1. cleavage of SiH4* into SiH3* and H* on the (111) face of Ni/Si-terminated NiSi predosed with 1.9 Me-amd per square nanometre, 1.54 nm² cell, Me-amd: N,N'-dimethylacetamidinate: optB88-vdW//rev-vdW-DF2 (remark: not checked against measurements; an adsorbed state may be short-lived; the layer rearranges into a higher form than its reference, and a lower one may exist; the search may have missed a lower arrangement of the layer) reaction energy (each species adsorbed separately) -0.89 eV
2. CHCHCHCHCHCHO* + O* -> CHCHCCHCHCHO* + OH* on Rh (100): optB88-vdW//rev-vdW-DF2 (remark: not checked against measurements) reaction energy (each species adsorbed separately) -0.09 eV
3. Ru(10-10) with 1.1×10¹⁴ O/cm² on its terrace, etch step *RuO3 + *O → RuO4(g) (the Ru is an adatom, and takes O from the terrace), 0.92 nm² surface cell: rev-vdW-DF2//r²SCAN+rVV10 (remark: not checked against measurements; its electronic state is in doubt; r2SCAN+rVV10's magnetism here may be an artefact) reaction energy (to the separated products) 7.25 eV, reaction energy (to the adsorbed products, before desorption) 0.12 eV, desorption energy of the gaseous product 7.13 eV
4. the reaction CH3C(CH3)N* → CH3C(CH2)N* + H* on Al-terminated NiAl(100): optB88-vdW//rev-vdW-DF2 (remark: not checked against measurements) reaction energy (each species adsorbed separately) -0.49 eV
5. reaction TaCp2(NH)* → TaCp2N* + H* on N-terminated ε-TaN(10-11): optB88-vdW//rev-vdW-DF2 (remark: this method puts whole depositions too far uphill; an adsorbate's ring lies on the surface, and has nearly left its metal) reaction energy (each species adsorbed separately) -0.67 eV
6. surface reaction N2_ads → 2 N_ads at the Al/Ru-terminated (110) surface of RuAl: rev-vdW-DF2 (remark: not checked against measurements) reaction energy (each species adsorbed separately) -0.89 eV
7. densified vitreous SiO2, reaction Si-O + H2 → Si-H + H-O of one molecule with one Si-O bond, one site chosen for a low-lying TS, d(Si–O) = 1.65 Å, ∠Si–O–Si = 124°, 4 O on the attacked Si, 2 Si on the leaving O: rev-vdW-DF2 on r²SCAN+rVV10 geometries (remark: the same calculation in r2SCAN+rVV10 missed its lab check on reaction energies; the glass is a bond-switching model) reaction energy (from the free gas and the empty glass, negative if favourable) 0.30 eV
8. bond cleavage in adsorbed SiBr2Cl2 yielding SiBrCl2* + Br* on the Mo/Si termination of tetragonal MoSi2(110): optB88-vdW//rev-vdW-DF2 (remark: not checked against measurements) reaction energy (each species adsorbed separately) -0.49 eV
9. amorphous-phase WO3, reaction W-O + HBr → W-Br + H-O of one molecule with one W-O bond, search over bonds of this kind, lowest result: r²SCAN+rVV10 (remark: this method missed its lab check on reaction energies; a learned potential made the glass; its cells are open ones, with large voids; the search is unsure in glasses with a metal) reaction energy (from the free gas and the empty glass, negative if favourable) -1.29 eV
10. amorphous LaAlO3, reaction Al-O + HCl → Al-Cl + H-O of one molecule with one Al-O bond, at one 1.73 Å bond picked as typical, with the attacked Al bonded to 4 O, and the leaving O to 2 Al and 2 La at angles of 84°, 118° and 131° to the bond: PBE0-D3(BJ) on r²SCAN+rVV10 geometries (remark: the same calculation in r2SCAN+rVV10 missed its lab check on reaction energies; a learned potential made the glass; other bonds change too; the search is unsure in glasses with a metal; the molecule falls apart with no barrier; the attacked bond doesn't fully break; includes a lasting rearrangement of the glass) reaction energy (from the free gas and the empty glass, negative if favourable) 0.40 eV
11. the reaction SiF(CH3)3* → SiF(CH3)2* + CH3* on Pt(111): rev-vdW-DF2 (remark: not checked against measurements) reaction energy (each species adsorbed separately) -1.01 eV
12. transfer of one hydrogen atom from H2O2* to the surface, leaving OOH*, on Ir(111) initially covered with 1.9 Cp rings/nm², surface cell area 1.61 nm²: rev-vdW-DF2 (remark: not checked against measurements; an adsorbed state may be short-lived; the layer has a lower arrangement that the search missed) reaction energy (each species adsorbed separately) -0.33 eV